Task: estimate the r2SCAN+rVV10 result for CaBeSi2S6 in P1.
Answer: magnetization M 0.00 μB per atom

Task: estimate the r²SCAN result for ZnPt$_{6}$Ti in P4/mmm.
Answer: mass per unit volume 17.91 g/cm3, energy relative to competing phases -16 meV per atom, atomization energy per atom 5.73 eV per atom and density of states at the Fermi energy 0.66 per eV per atom

Q: What does r²SCAN give for CuP3 in I-42d?
A: The mass per unit volume is 3.80 g/cm3 and the atomization energy per atom is 3.61 eV per atom.

Q: What does HSE06 give for Cu$_{3}$AgO$_{4}$ in P2/m?
A: The calculated VBM–CBM gap is 1.36 eV.

Q: What does r²SCAN give for the (100) surface of Mg26TiO27 in Fm-3m?
A: The electron work function is 1.99 eV.

Task: estimate the r2SCAN+rVV10 result for SnZnNaPS in R3m.
Answer: mass per unit volume 3.96 g/cm3, energy relative to competing phases 49 meV per atom and atomization energy per atom 3.23 eV per atom

Task: estimate the r²SCAN result for AcNiC2 in Amm2.
Answer: formation enthalpy -0.23 eV per atom

Q: What does r2SCAN+D4 give for ordered Hf$_{1.5}$Ti$_{0.5}$Po in P4mm?
A: The maximum on-site magnetic moment is 0.23 Bohr magnetons, the net magnetization is 0.00 T and the abs(P(E$_{F}$)) is 14 %.

Q: What does rev-vdW-DF2 give for In$_{12}$Ag$_{6}$Pd$_{8}$IrRhLi$_{4}$ in F$\bar{4}$3m?
A: The mass per unit volume is 9.55 g/cm3, the energy relative to competing phases is 47 meV per atom and the density of states at the Fermi energy is 0.30 per eV per atom.

Task: estimate the r²SCAN result for Pd$_{4}$Zr$_{3}$Ge$_{2}$Si$_{2}$ in Immm.
Answer: mass per unit volume 8.23 g/cm3, atomization energy per atom 5.49 eV per atom and density of states at the Fermi energy 0.151 per eV per atom

Task: estimate the r²SCAN result for Cs2PbW3O12 in P-3c1.
Answer: mass per unit volume 4.93 g/cm3, energy relative to competing phases 105 meV per atom and atomization energy per atom 5.51 eV per atom

Q: What does r²SCAN give for Co$_{8}$Fe$_{3}$TiSi$_{4}$ in Pm$\bar{3}$m?
A: The atomic volume is 11.2 A^3/atom.

Task: estimate the r2SCANh result for InSr$_{3}$N$_{3}$ in P6$_{3}$/m.
Answer: formation enthalpy -0.57 eV per atom

Task: estimate the r²SCAN result for In$_{2}$Ta$_{3}$C$_{2}$ in P$\bar{3}$m1.
Answer: incompressibility 176 GPa

Task: estimate the r²SCAN result for BiRaCsTeO$_{6}$ in P4$_{2}$/mmc (remark: with spin-orbit coupling).
Answer: energy relative to competing phases 31 meV per atom

Q: What does r2SCAN+rVV10 give for Gd$_{3}$Al$_{5}$O$_{12}$ garnet?
A: The G is 110 GPa and the Young's modulus is 276 GPa.